Computed values

According to rev-vdW-DF2, CF₃ on clean Mo(110) (molecular adsorption, coverage 0.89 nm⁻²) has a length of the shortest adsorbate-to-surface C-Mo bond of 2.23 angstrom.